## monoclinic hafnium oxide in P2₁/c, monoclinic, Fᵢ, charge -1, C1 symmetry
PBEsol at r²SCAN's lattice results
d_min(F–Hf) at the defect: 2.132 Å

## a Si dangling bond (backed by two Si and one O) near the interface of SiO2 on Si(001) (model 3), 0.7 Å into the Si from interface 2, total charge 0, reaction: Si-H → H in one of that atom's back bonds
r²SCAN + harmonic transition-state theory results
remark: one path at one site in one model; only H's modes are counted, with one too many at the saddle; no tunnelling; the same calculation in HSE06 missed its lab check
hydrogen-to-deuterium isotope effect on the forward reaction rate at 125 °C: 1.4
hydrogen-to-deuterium isotope effect on the forward reaction rate at 400 °C: 1.2

## amorphous SiO₂ with 4.1 OH per 100 Å² of surface, reaction O-H* + HfCp2Cl2 → O-Hf(C5H5)Cl2* + CpH (HfCp2Cl2 = dichlorobis(cyclopentadienyl)hafnium) at a full inhibitor layer of acetic acid (bound by AcOH + OH* → C2H3O2* + H2O; 3.4 per nm²), less one molecule per cell,, 1.45 nm² cell, gas at 10 Pa
transition-state theory on HSE06-D3(BJ)//r²SCAN+rVV10 results
remark: not checked against measurements; one patch of a glass that a learned potential made; the slab has a lower form; with estimated vibrations
log10 of the net rate per site in s⁻¹ at 150 °C, ignoring competing reactions: -13.1
log10 of the net rate per site in s⁻¹ at 250 °C, ignoring competing reactions: -11.2
log10 of the net rate per site in s⁻¹ at 350 °C, ignoring competing reactions: -9.9

## dissociative (e, 2e) ionization of an isolated (LiF)2 cluster into LiF⁺ and LiF
CCSD(T)//ωB97X-D3(BJ) results
remark: not checked against measurements
thermochemical threshold at 0 K: 13.61 eV

## bare Ir(111), F atom (in F3S; bonded to S; one of 3 alike) of reacted SF6 (split into F3S (on Ir) and 3 × F (on Ir)), coverage 0.98 per nm²
r²SCAN on r²SCAN+rVV10 geometries results
remark: other products may be lower
net Bader charge of the fluorine atom in the ground state: -0.66 e
Bader charge of F with the core hole (hole charge included): 0.01 e
adsorbate Bader electron gain in the core-hole state (overstates charge transfer): 0.78

## hafnon (hafnium silicate), Y_Hf, in its lowest form at each charge
r2SCAN meta-GGA results
remark: not checked against measurements
relaxation volume (charge state -1, electron reservoir at the VBM): 9.2 Å³
Ω_rel for q = -1 with EF at the conduction-band minimum: 5.2 Å³
formation energy shift per percent of tensile biaxial (001) strain, q = -1, at EF = EV: -181 meV/%
slope of defect formation energy vs. tensile strain, uniaxial stress along [100], charge -1, Fermi level at the valence band edge: -86 meV/%

## the reaction AlCl2I* → AlCl2* + I* on Al-terminated Al3Ta(110)
r²SCAN+rVV10//rev-vdW-DF2 results
remark: the same calculation in rev-vdW-DF2 missed its lab check
activation energy from the adsorbed reactant: 0.50 eV
ETS relative to the gas-phase reactant: -2.05 eV

## monolayer MoS₂ with an adsorbed W_4 cluster, lowest form found, unreacted with the surface
GGA-PBEsol results
remark: the same calculation in r2SCAN+rVV10 missed its lab check; rests on an intact structure that is metastable against reacting with the surface
cluster binding energy per atom vs. separated adatoms on the surface (positive = bound): 3.04 eV
E_detach (one atom to an isolated adatom): 5.32 eV
formation energy per atom with respect to bulk metal: 3.55 eV
average energy per atom needed to remove all atoms of the cluster from the surface to vacuum as free atoms: 5.59 eV

## α-Al2O3 in R-3c, Ru on Al's site, net spin 2 μB at charge -3 and 1 μB at charge -4, in a metastable form at charge -3
HSE06 hybrid DFT results
remark: one charge is never the lowest (negative U); an unsure charge correction; one vibration describes it poorly; such values missed their lab check
Huang–Rhys factor for lattice relaxation after the charge-state change -4 → -3, evaluated in charge state -3: 68
1D effective phonon energy ħΩ, charge -3, -3/-4 CCD: 40 meV
1D effective phonon energy ħΩ, charge -4, -3/-4 CCD: 47 meV
luminescence band width at 0 K for capture of a hole by the defect with charge -4: 0.56 eV

## gas-phase dissociative electron attachment e⁻ + AlMe2(O2CH) → AlMe(O2CH)⁻ (rearranged) + CH3
CCSD(T)//ωB97X-D3(BJ) results
remark: not checked against measurements
thermochemical threshold at 0 K: 2.52 eV

## amorphous In-Ga-Zn oxide (In:Ga:Zn = 1:2:1), O atom (neighbours Ga at 1.83 Å (which has 4 O), Ga at 1.85 Å (4 O), Zn at 1.99 Å (4 O); 3.11 Å from the defect) at an O vacancy (charge +2; the missing O was bonded to 3 Ga; nearest metals Ga at 2.5 Å, Ga at 2.6 Å, Ga at 2.8 Å, Zn at 3.5 Å and Ga at 3.6 Å)
r²SCAN with a full core hole results
remark: such values missed their lab check; a learned potential made the glass; includes a lasting rearrangement of the glass
O K-edge XAS onset shift vs. the same atom in the defect-free structure: -0.43 eV
change in oxygen K-edge X-ray absorption centroid energy from that of the same atom without the defect: -0.23 eV

## TiN(100) (clean surface), MoCl5 adsorbed on a full inhibitor layer of pivalic acid (bound by tBuCOOH → C5H9O2* + ½ H2; 3.9 per nm²), 1.78 nm² cell, gas at 10 Pa
transition-state theory on rev-vdW-DF2//r²SCAN+rVV10 results
remark: not checked against measurements; each molecule is taken to wait as the bound ion; the adsorbed precursor is ionized, so this holds only at about one per cell; the reference layer relaxed to a lower form; with estimated vibrations
log10(θ) at adsorption-desorption equilibrium for the intact molecule, 400 °C, reactions ignored: -4.6